DFT results

At the PBEsol level, Li₈SiGeO₈ (#38) shows an atomic volume of 9.6 Å^3/atom.
At the TPSS level, an atomically thin sheet of ordered Sn₀.₇₅Ge₀.₂₅O (#107) (1 layer thick) shows an IP of 5.47 eV.
According to PBEsol, Sc substituting for Ca (next to 1 Ge and 3 Si) in Sr2Ca2SiGe (Pmn21) (1 in 8) (remark: doubtful) has a total magnetic moment per cell of 0.396 μ_B and a highest spin moment of any atom of 0.061 μ_B.
At the rev-vdW-DF2 level, a neutral O vacancy (next to 4 Ge) in SnGeO2 (P4/nmm) (32-atom cell, from the pure elements) shows a formation energy of 4.19 eV.
At the rVV10 level, an atomically thin sheet of SnBiSbTe₄ (#160) (1 layer thick) (remark: doubtful) shows an electron affinity (EA) of 4.48 eV.
According to PET-OMat-S (machine-learned potential), Mg₃AsSb (#25) has a modulus of rigidity (Hill average) of 21.85 GPa, a Young's modulus (Voigt–Reuss–Hill average) of 55.19 GPa and a Hill-averaged Poisson ratio of 0.263.
According to PBEsol, the (0 0 1) surface plane of ZnSnSb₂ (#115) (d_slab = 4.7 Å) has an average nearest-neighbor distance ⟨dNN⟩ of 2.877 Å, a slab thickness between the outermost nuclei of 3.552 Å and a shortest interatomic distance d_min of 2.877 Å.
According to PBE+D3(BJ), a sheet of SrHfTe6 (Amm2) (2 layers) has a calculated band-gap energy of 0.00 eV.